First-principles data

Crystal, Symmetry, Case, Theory, Remark, Result
the reaction MoOF4* → MoF4* + O* on Mo(110) precovered with 10.7 NH per nm², -, 1.12 nm² cell, harmonic transition-state theory on RPBE//rev-vdW-DF2, "the barrier may be too high, as the path starts above the reactants' lowest state; the layer rearranges into a higher form than its reference, and a lower one may exist; no saddle, and the path may rise further; may be too fast, as any rise to the separated fragments isn't counted", "log10(k1/s⁻¹), forward step, T = 200 °C 2.8; log10(k1/s⁻¹), forward step, T = 300 °C 4.5; log10(k1/s⁻¹), forward step, T = 400 °C 5.8; log₁₀ of the reaction probability per gas-surface collision at 300 °C, without blocking by the layer -7.6"
Ga-Zn-O in the amorphous phase (Ga:Zn at. ratio 5:1), -, "Ga atom (bonded to 4 O; 2.49 Å from the defect) at interstitial H (charge +1; as a hydroxyl; nearest metals Ga at 2.4 Å, Ga at 2.5 Å, Ga at 2.9 Å, Ga at 3.1 Å and Zn at 3.3 Å)", r²SCAN, such values missed their lab check; a learned potential made the glass, ⁷¹Ga QCC (C_Q) -20.8 MHz; asymmetry parameter η of the electric field gradient tensor 0.24
gas-phase reaction In(OH)2Cl + H2O → In(OH)3 + HCl, -, -, collision-limit rate theory on PBE0-D3(BJ)//ωB97X-D3(BJ), "the same calculation in ωB97M-V missed its lab check on rates; no saddle was found, and the real rate may be far lower", decadic logarithm of an upper limit on the reaction rate constant in cm³ per molecule per second at 100 °C in the high-pressure limit -22.2; decadic logarithm of an upper limit on the reaction rate constant in cm³ per molecule per second at 200 °C in the high-pressure limit -19.5; decadic logarithm of an upper limit on the reaction rate constant in cm³ per molecule per second at 300 °C in the high-pressure limit -17.7; decadic logarithm of an upper limit on the reaction rate constant in cm³ per molecule per second at 400 °C in the high-pressure limit -16.4
TaN (tantalum(III) nitride), No. 187, "structure type WC, shear plane (11-20), shear direction [0001], other σij = 0", r²SCAN, past the first instability in r2SCAN, frequency of the softest non-translational phonon mode in a small supercell under 17.5% shear strain (negative values denote imaginary modes) 2.02 THz; frequency of the softest non-translational phonon mode in a small supercell under 21% shear strain (negative values denote imaginary modes) -3.48 THz
otherwise H-covered Si(110), -, "band of the antisymmetric deformation of SiH3 bonded to Ge (mixed with the antisymmetric deformation of SiH3 bonded to Si; 2 modes per cell) at the reacting site after the step Si2H6(g) → SiH3* + SiH3* (at two bonded surface atoms (bare Si and bare Ge)), 1.3 nm² cell", rev-vdW-DF2, the product may have lower forms, harmonic band position averaged over modes with intensities as weights 914 1/cm
B4C (tetraboron carbide), No. 8, "As-for-C substitution, substitutional 2a site bonded to 6 B, mean bond length at the site 1.74 Å, chemical-potential limit that minimises the formation energy, μ_As − μ_As(elemental) = -0.51 eV, μ_C − μ_C(elemental) = 0 eV", r2SCAN with HSE06 band edges, not converged with the cell's size; an unsure finite-size correction; not checked against measurements, charge-state -3 formation energy (EF at the VB maximum) 15.96 eV
amorphous In-Zn oxide (In:Zn = 1:3), -, "O atom (bonded to 1 In and 3 Zn; 2.61 Å from the defect) at interstitial H (charge -1; as H on metal; nearest metals Zn at 1.6 Å, Zn at 2.4 Å, Zn at 2.4 Å, Zn at 2.7 Å and Zn at 3.2 Å)", r²SCAN, "such values missed their lab check; a learned potential made the glass; usually not the lowest form at this charge; includes a lasting rearrangement of the glass; the sign means little, as η is near 1", ¹⁷O quadrupolar coupling constant C_Q -1.84 MHz; asymmetry parameter η of the electric field gradient tensor 0.92
amorphous In-Ga oxide (In:Ga = 3:1), -, "Ga atom (bonded to 4 O; 3.43 Å from the defect) at an O vacancy (charge +2; the missing O was bonded to 2 In and 2 Ga; nearest metals Ga at 2.3 Å, In at 2.3 Å, Ga at 2.4 Å, In at 2.6 Å and Ga at 3.4 Å)", HSE06 on r2SCAN geometries, such values missed their lab check; a learned potential made the glass; includes a lasting rearrangement of the glass, ⁷¹Ga QCC (C_Q) 18.3 MHz
H-covered 4H-SiC(11-20), -, "neutral S atom on C's site, 1.07 nm² cell", r2SCAN+rVV10, the dopant has lost some of that site's bonds, "mean length of the S atom's bonds to the host (in the top atomic layer) 2.19 Å; mean length of the S atom's bonds to the host (in the top atomic layer, without that site's H) 2.15 Å"
H abstraction from CH3CH2I* forming CH2CH2I* and H* on Ru(0001) functionalized with 2.5 acac per nm², -, "1.59 nm² cell, acac: acetylacetonate", harmonic transition-state theory on RPBE//rev-vdW-DF2, "an adsorbed state may be short-lived; the barrier may be too high, as the path starts above the reactants' lowest state", "lg(k_rev/s⁻¹) at 300 °C, site-normalised, unit coverages 3.3"
"trimethylsilylated α-cristobalite SiO2(101) (2.4 OSiMe3/nm², 2.4 OH/nm²)", -, "O atom (in a molecule with no bond to the surface; bonded to H and C; accepting an H bond from O, donating an H bond to O) of intact adsorbed BuOH, at a coverage of 0.61/nm²", r2SCAN ΔSCF on r2SCAN+rVV10 geometries, "its lab check passed, but had no case like this; one of several forms of this termination", "EB(O 1s) (adsorbate-free surface E_vac = 0, calibrated to one experimental line) 537.46 eV; EB(O 1s) − EB(substrate O 1s) 0.20 eV; initial-state part of BE(O 1s) − BE(substrate O 1s) 0.05 eV; screening component of the substrate-referenced oxygen 1s binding-energy shift 0.15 eV"
"H elimination from the cod ligand, Cu(hfac)(cod)* → Cu(cyclo[CCH2CH2CHCHCH2CH2CH])(hfac)* + H*, on Al-terminated θ-CuAl2(001) at a C2H5 precoverage of 3.8 nm⁻²", -, "1.83 nm² cell, cod: 1,5-cyclooctadiene, hfac: hexafluoroacetylacetonate", harmonic transition-state theory on optB88-vdW//rev-vdW-DF2, "the same calculation in rev-vdW-DF2 missed its lab check on clean surfaces' barriers; the barrier may be too high, as the path starts above the reactants' lowest state; the surface itself rearranges; the layer rearranges into a higher form than its reference, and a lower one may exist; may be too fast, as any rise to the separated fragments isn't counted", "log₁₀ of the reaction probability per gas-surface collision at 300 °C, without blocking by the layer 0.0"
"heavily titanium-doped ZnO (P63mc, 6.25% of the zinc replaced, 2.6×10²¹ dopant atoms/cm³)", -, "neutral dopant superlattice, lattice fixed at the undoped r2SCAN value, Cs site, without SOC", TASK on r2SCAN geometries, "not checked against measurements; another form is close in energy, and other methods may prefer it; one dopant per cell can't show mixed charge states", free electrons per dopant 1
(100)-oriented Si0.5Ge0.5 in the 2×1 dimer reconstruction with one chemisorbed Cl at every dimer atom, -, "In atom (in CH3In; bonded to C, and to Cl and Si of the surface) of reacted InMe3 (split into CH3ClIn (with Cl from the slab, on Si) and C2H6 (with no bond to the surface)), at a coverage of 0.82/nm²", r2SCAN ΔSCF on r2SCAN+rVV10 geometries, "its lab check passed, but had no case like this; one random arrangement of the alloy; its calibration, in a metal, may not carry over; other products may be lower", "EB(In 3d5/2) (adsorbate-free surface E_vac = 0, calibrated to one experimental line) 450.27 eV"
TiN(001)/a-ZrO2/TiN(001) stack with 5.2 extra O atoms per nm², -, O atom (bonded to 1 Ti at 1.97 Å and 2 Zr at 2.09 to 2.10 Å; 0.4 Å from the defect's centre; 2.0 Å into the amorphous ZrO2 from the electrode's outer plane) at an O vacancy (2.0 Å into the amorphous ZrO2 from the electrode's outer plane) in a stack, PBEsol ΔSCF on r2SCAN geometries, atoms' shifts narrowly missed their lab check; one small model of the interface; includes a wider rearrangement of the stack; atoms move off their sites; the defect has rebonded away from its first site; the oxide's binding energies are probably too high, "O 1s BE (vs. EF, calibrated to one measured line) 530.48 eV"
reaction [La(NH2OH)(H2O)7]³⁺ ⇌ [La(NH2OH)(OH)(H2O)6]²⁺ + H⁺ in aqueous solution, -, "ligand, in any protonation state: hydroxylamine", ωB97M-V/SMD//B3LYP-D4 with 12 explicit outer waters, this method missed its lab check; the method's mean absolute error on like measurements is 1.6 log units, −log Ka at 25 °C 10.0; ΔG° of reaction at 25 °C 57.0 kJ mol⁻¹
"Ge(100)-(2×1), with one H on each dimer atom", -, "C atom (in C2H5Zn; bonded to 3 H and C) of the adsorbed product of the step Ge-H* + ZnEt2 → Ge-ZnEt* + C2H6, coverage 0.78 per nm²", HSE06 ΔSCF on r2SCAN+rVV10 geometries, not checked against measurements; the product may have lower forms, core-level C 1s binding-energy shift relative to C bonded to 3 H and C in gaseous ZnEt2 -1.13 eV
the aqueous cleavage of the Si-N bond of Si(SiH3)3-NHSiH3 (a cluster model of silicon-rich nitride) by H3PO4, -, "3 further explicit waters, etchant at 1 mol/L, direct path with no adduct", ωB97M-V/SMD//B3LYP-D4, this method missed its lab check, electronic energy of the reactant complex relative to the isolated reactants -38.0 kJ mol⁻¹; electronic energy of the post-reactive complex measured from the reactants at infinite separation -94.8 kJ mol⁻¹
ordered Hf0.5Zr0.5O2, No. 7, "W–O defect pair (W(Hf)–O(i)), polar orthorhombic phase, Hf and Zr in alternate (001) planes, charge +1, spin 1/2, about C1 symmetry, nucleus: Zr with 8 O at 2.13 to 2.46 Å, 4.4 Å from the atom with the most spin", PBEsol on HSE06 geometries, hardly checked against measurements for such a metal; this charge is never the stable one; the isotropic part lacks core polarization, anisotropic component (A∥ − A_iso)/2 of the ⁹¹Zr hyperfine tensor -2.89 MHz
amorphous Na2Si2O5 network, -, "reaction Na-O + NH3 → Na-NH2 + H-O of one molecule with one Na-O bond, at one 2.27 Å bond chosen for a low-lying TS, where the attacked Na has 4 O neighbors and the leaving O has 1 Si and 3 Na, at 88°, 120° and 139° to the bond", r2SCAN on r2SCAN+rVV10 geometries, "barely checked against measurements; a learned potential made the glass; other bonds change too; probably about 0.2 eV too low, to judge by coupled cluster on molecules; the search is unsure in glasses with a metal; a higher saddle may lie on the way", energy barrier relative to the most stable pre-reaction complex at the bond 1.21 eV
Cu2Al3, No. 164, "free-standing (11-20) nanofilm (thickness 0.82 nm), 4-layer slab at 300 K, current in the [0001] direction", RPBE on rescaled r2SCAN geometries, not checked against measurements, Sharvin conductance per unit width 5.70 G₀/nm; ballistic conductance per unit cross-sectional area 0.529 ×10¹⁵ S/m²; ballistic conductance per unit area relative to bulk 0.862; conductivity relative to bulk at the same constant relaxation time 0.703
Mo2C, Pbcn, "Na migration by the vacancy mechanism, on Mo's site, paired with a vacancy of Mo, axes a < c < b, rich limits set by the pure elements or spontaneous vacancies, ignoring other compounds", RPBE on r2SCAN geometries, the same calculation in r2SCAN missed its lab check; diffusion in real samples may be far faster, activation energy for diffusion including vacancy formation in the molybdenum-rich limit 5.07 eV; activation energy for diffusion including vacancy formation in the carbon-rich limit 4.79 eV
Co/Si-terminated CoSi2(110) with adsorbed cyclo-C(CCH2)CCHCHCH, -, -, RPBE//rev-vdW-DF2, the same calculation in rev-vdW-DF2 missed its lab check, "formation energy (reference species: CH4(g), H2(g)) 9.55 eV"
IrSi (iridium monosilicide), No. 62, "free-standing [001] NW (diameter 0.86 nm), 26 atoms per unit cell, composition Ir13Si13, T = 300 K, transport along the wire axis", PBEsol on rescaled r2SCAN geometries, not checked against measurements, ballistic conductance G with a rigid -0.2 eV shift of the Fermi level 2.22 G₀; ballistic conductance G with a rigid -0.1 eV shift of the Fermi level 2.56 G₀; ballistic conductance G with a rigid +0.1 eV shift of the Fermi level 2.68 G₀; ballistic conductance G with a rigid +0.2 eV shift of the Fermi level 2.39 G₀
AlN, P63mc, "ordered alloy with B on 1 of 8 Al sites, wurtzite structure, neutral Al7BN8 cell of symmetry P3m1, in shear on (10-10) along [-12-10], other stresses relaxed", RPBE, the structure may change to another form before the highest stress, shear stress based on instantaneous area at a shear strain γ of 24.4% 13.9 GPa; shear stress based on instantaneous area at a shear strain γ of 25.2% 12.1 GPa; shear stress based on instantaneous area at a shear strain γ of 27% 5.49 GPa
GaSb (gallium(III) antimonide), No. 216, "under uniaxial tension along [210], all other stress components relaxed", r²SCAN, -, stored elastic energy at 15% elongation 128.7 meV per atom; stored elastic energy at 17.5% elongation 166.7 meV per atom; stored elastic energy at 20% elongation 206.3 meV per atom; stored elastic energy at 22.5% elongation 246.4 meV per atom; stored elastic energy at 25% elongation 285.5 meV per atom; stored elastic energy at 27.5% elongation 322.5 meV per atom
α-aluminium oxide, No. 167, "F–Y defect pair (F(O)–Y(Al)), charge 0, spin 1/2, about C1 symmetry, nucleus: Al with 5 O at 1.78 to 2.11 Å, 2.73 Å from the atom with the most spin", DD-PBE0 on HSE06 geometries, this charge is never the stable one; the isotropic part lacks core polarization, a_iso(²⁷Al) 722 MHz; ²⁷Al anisotropic hyperfine constant b (A∥ = a + 2b) 33.1 MHz
pristine (10-10) facet of β-phase Si3N4, -, "C atom (bonded to 3 H and C) of intact adsorbed acetic acid, at a coverage of 0.76/nm²", HSE06 ΔSCF on r2SCAN+rVV10 geometries, "its lab check passed, but had no case like this; at best metastable, as a reacted form is lower; a bond of the surface opens", "EB(C 1s) (adsorbate-free surface E_vac = 0, calibrated to one experimental line) 289.95 eV"
the reactant complex of the gas-phase reaction Mo(cyclo[CH2CHCHCHCHCHCH])(CO)2 + Si(OH)(OSiH3)3 → MoH(OSi(OSiH3)3)(cyclo[CH2CHCHCHCHCHCH])(CO)2, -, singlet; second reactant: a molecular model of a lone silanol; surface modeled: silica, PW6B95-D3(BJ)//ωB97X-D3(BJ), not checked against measurements, "enthalpy minus the summed enthalpies of the isolated reactants, all at 298 K -132.9 kJ mol⁻¹"
Pmc2₁ MgZnO2 with an H-for-O substitution level of 1.56% (6.6×10²⁰ cm⁻³), -, "ordered alloy, periodic array of neutral dopants, site beside 2 Mg and 2 Zn, at the undoped r2SCAN lattice, site symmetry m, no spin-orbit coupling", r²SCAN, "not checked against measurements; another form is close in energy, and other methods may prefer it", doping-induced shift of the lowest sublevel of the split valence band edge -0.060 eV; SW of the lowest VBM sublevel 27 %; doping shift ΔEv of the second-lowest-energy component of the split VB edge 0.011 eV; spectral weight of the second-lowest VBM-derived level 63 %
CdTe (cadmium(II) telluride), No. 216, "under uniaxial tension along [211], all other stress components relaxed", r²SCAN, on a coarse k-mesh that may miss the band edges, band-gap energy at the highest point of the r2SCAN stress–strain curve 0.55 eV
SiH(CH2)(CH3)2 + CH4 abstraction channel of the gas-phase SiH(CH3)3 + CH3 reaction, -, -, ωB97M-V//ωB97X-D3(BJ), -, ΔrH(298 K) -14.6 kJ mol⁻¹; reaction Gibbs energy ΔrG at 100 °C and 1 bar -17.8 kJ mol⁻¹; reaction Gibbs energy ΔrG at 200 °C and 1 bar -18.3 kJ mol⁻¹; reaction Gibbs energy ΔrG at 300 °C and 1 bar -18.6 kJ mol⁻¹; reaction Gibbs energy ΔrG at 400 °C and 1 bar -18.8 kJ mol⁻¹